r2SCAN+D4 gives chalcopyrite ZnSiSb2 an average volume per atom of 27 Å3/atom.